Computed values

With PET-MAD-S 1.6 (machine-learned potential), we obtain for TiNbPt6 in P4/mmm a bulk modulus of 204 GPa. With PBEsol, we obtain for NiAs-type chromium monotelluride a lowest optical phonon at the zone centre (negative if imaginary) of 126.7 cm⁻¹.